Simulation summary

K$_2$LaBiSe$_4$ (P2/m, No. 10) was studied in r2SCAN meta-GGA, where its shear modulus (Hill average) equals 21.25 GPa, its Young's modulus (Hill average) equals 53.14 GPa, its Poisson's ratio (Hill average) equals 0.250, its longitudinal speed of sound in a polycrystal equals 3.613 km/s, its transverse speed of sound in a polycrystal equals 2.085 km/s and its elastic Debye temperature equals 218.2 K.
Within HSE06 hybrid DFT, neutral antisite zirconium on the magnesium sublattice (ZrMg) in MgZr$_2$Sn (I4/mmm, No. 139) (supercell size: 36 atoms) is found to have a density of states within about 0.4 eV of the Fermi level of 0.518 states/eV per atom.
Within rVV10, As$_3$SeS$_2$Cl$_3$ (R3, No. 146) is found to have a bulk modulus of 33 GPa.
Within MS-B86bl, a 2D sheet of ZrSnTe$_4$ (Cmc2$_1$, No. 36) (1L) is found to have an ionization potential of 4.61 eV.
MgCdZn$_3$Te$_5$ (Cm, No. 8) was studied in DFT (PBEsol), where its computed smallest direct gap equals 1.242 eV.
Within rSCAN, the neutral potassium self-interstitial (K$_{i}$) in CsK$_2$Cu$_3$Sb$_2$ (R-3m, No. 166) (supercell size: 32 atoms) is found to have a computed widest gap near the Fermi level of 0.793 eV and a computed gap between filled and empty levels of 0.000 eV.
Rb$_2$Cu$_2$HfTe$_4$ (C2/m, No. 12) was studied in SOGGA (remark: doubtful: it includes the strain energy of another functional's geometry), where its formation energy equals -0.64 eV per atom.
Within DFT (PBEsol), a slab model of the (010) surface of Ti$_4$In (thickness ≈ 8 Å, indexed as {001} in the underlying tetragonal cell, Al substituted for the outermost In) is found to have a density of states within about 0.2 eV of the Fermi level of 1.498 states/eV per atom, a spin polarisation near the Fermi level of 7.48 % and a largest spin moment on one atom of 0.425 μB.
Ir substituting for Fe (next to 8 Fe) in Fe3Al (Fm-3m) (1 in 24) was studied in PBEsol+DMFT, where its largest lasting moment of a d shell in the paramagnet equals 2.287 μB and its largest instantaneous moment of a d shell equals 2.594 μB.
A 2D sheet of Y$_2$CBr$_2$ (R-3m, No. 166) (2 layers thick) was studied in HSE06+D3, where its cleavage energy equals 0.19 J/m².
A (10-11)-oriented surface of Ag$_3$Ga$_2$ (R-3, No. 148) (12.0 Å thick film) was studied in HSE06 hybrid DFT (remark: doubtful: it includes the strain energy of another functional's geometry), where its surface energy equals 0.49 J/m².
Within DFT (PBEsol), neutral interstitial nitrogen (N$_{i}$) in CsTe$_2$O$_6$ (Fd-3m, No. 227) (supercell size: 36 atoms) is found to have a density of states within about 0.4 eV of the Fermi level of 0.089 states/eV per atom.
The (001) surface of TiRh (Cmcm) (8.5 Å film) was studied in DFT (PBEsol), where its surface energy equals 2.23 J/m².
A (110)-oriented surface of VPd$_2$Au$_2$ (I4/mmm, No. 139) (5.9 Å thick film) was studied in optB88-vdW, where its work function equals 5.20 eV.
Within BLYP, Cd$_3$Hg$_3$S$_2$Se$_4$ (P1, No. 1) (remark: doubtful: it includes the strain energy of another functional's geometry) is found to have an energy of mixing from Cd3SSe2 and Hg3SSe2 in the Cc structure of 2.184 meV/atom.
A (110)-oriented surface of CaRu$_2$Ga$_3$ (Cmcm, No. 63) (18.1 Å thick film) was studied in mTASK, where its work function equals 3.42 eV.
The (11-20) surface of BeHgS2 (R3m) (3.7 Å film) was studied in HSE06+BSE, where its binding energy of the lowest direct exciton equals 1.524 eV and its energy of the lowest bright exciton equals 2.010 eV.
Within DFT-LDA, neutral antisite germanium on the scandium sublattice (GeSc) (next to 6 Ga and 1 Ge) in Sc$_4$Ga$_3$Ge (Pmm2, No. 25) (32-atom supercell, elemental reference states) (remark: doubtful: it includes the strain energy of another functional's geometry) is found to have a formation energy of 2.34 eV.
Within B3LYP, MgCu$_2$P$_2$O$_8$ (P1, No. 1) (remark: doubtful) is found to have a computed widest gap near the Fermi level of 3.523 eV.
MnFe$_3$Co$_3$ (R3m, No. 160) was studied in DFT (PBEsol), where its net magnetic moment equals 1.16 μB per atom.
A selenium-on-iridium substitution (SeIr) in pyrite-type IrO$_2$ (with 25% selenium) was studied in DFT (PBEsol), where its density of states within about 0.4 eV of the Fermi level equals 0.550 states/eV per atom.
Neutral antisite bromine on the sulfur sublattice (BrS) (3-fold site) in MgMnBi$_2$S$_4$Br$_2$ (C2/m, No. 12) (30-atom supercell, elemental reference states) was studied in r2SCAN+rVV10 (remark: not the ground state; doubtful: it includes the strain energy of another functional's geometry), where its formation energy equals 0.71 eV.
Mn$_3$GaN (Pm-3m, No. 221) was studied in PBEsol+DMFT, where its largest lasting moment of a d shell in the paramagnet equals 1.278 μB and its largest instantaneous moment of a d shell equals 2.317 μB.
Within r2SCAN meta-GGA, HfCr6P4 (P-6m2) is found to have a density of states within about 0.4 eV of the Fermi level of 0.951 states/eV per atom.
A nitrogen-on-sulfur substitution (NS) (site 2 of 2) in Pt$_3$S$_2$Se$_2$Te$_2$ (P3m1, No. 156) (1 in every 8 substituted) was studied in r2SCAN+D3(BJ), where its density of states within about 0.4 eV of the Fermi level equals 0.244 states/eV per atom.
Within DFT (PBEsol), a zirconium-on-zinc substitution (ZrZn) in Zn$_2$SiO$_4$ (I-42d, No. 122) (1 in every 8 substituted) is found to have a substitution energy of -1.40 eV.
Within r2SCAN meta-GGA, a selenium-on-tellurium substitution (SeTe) (next to 6 Pb) in Pb$_2$SnSTe$_2$ (P3m1, No. 156) (1 in every 8 substituted) is found to have a lattice constant a of 4.437 Å and a mean distance from the doped site to its 6 nearest neighbours of 3.145 Å.
Within r2SCAN+rVV10, the (100) surface of Mg4RhNi (I422) (9.3 Å film) is found to have a work function of 3.49 eV.
CdHgZn$_2$Sn$_4$Sb$_8$ (C2, No. 5) was studied in MACE-MPA-0 (machine-learned potential), where its volume equals 34.1 Å³ per atom.
Within PET-OMat-S (machine-learned potential), a (100)-oriented surface of UCuBi$_2$ (P4/nmm, No. 129) (9.0 Å thick film) (remark: not the ground state) is found to have a surface energy of 0.68 J/m².
LaCoGeN (P4/nmm, No. 129) was studied in r2SCAN meta-GGA, where its lattice constant a equals 3.853 Å, its lattice constant c equals 8.539 Å, its density equals 7.453 g/cm³, its mean distance to the nearest neighbour equals 2.149 Å and its mean distance from Co to its 8 nearest neighbours equals 2.509 Å.
A (010)-oriented surface of HfMnO$_4$ (P2/c, No. 13) (15.4 Å thick film) was studied in HSE06 hybrid DFT (remark: not the ground state), where its electron affinity equals 5.91 eV.